First-principles data

Task: estimate the SOGGA result for Zr4IrPt3Ga2Al2 [Imm2] (remark: doubtful: it includes the strain energy of another functional's geometry).
Answer: ΔE_mix vs. P-6m2 Zr2Pt2GaAl and P-6m2 Zr2Ir2GaAl 5.299 meV per atom